| formula | space group | method | result |
|---|---|---|---|
| Rb2ThI5Br | I4mm | r2SCAN+rVV10 | calculated direct band gap with SOC 3.13 eV |
| RbGeAt3 | P21/m, no. 11 | r2SCAN+rVV10 | principal EFG component Vzz at the Rb site -1.29 ×10²¹ V/m²; Rb-site field-gradient asymmetry parameter 0.30; Rb quadrupolar coupling constant CQ (absolute value) 4.15 MHz; highest pure quadrupole resonance frequency of rubidium 2.11 MHz; principal EFG component Vzz at the Ge site -5.58 ×10²¹ V/m²; Ge-site field-gradient asymmetry parameter 0.09 |
| Ba2Cu2O5 | Pna21, no. 33 | r2SCAN with spin–orbit coupling | band gap Eg including spin-orbit coupling (r2SCAN) 1.32 eV |
| AgCu2InS4 | I-42m | hybrid DFT (HSE06) | calculated VBM–CBM gap 0.0 eV |